Computed values

Q: What does r2SCAN give for LaZnSb in P4/nmm, No. 129?
A: The density is 6.89 g/cm³, the energy above competing phases is 351 meV/atom, the cohesive energy is 3.34 eV/atom and the states at Fermi level is 0.52 per eV per atom.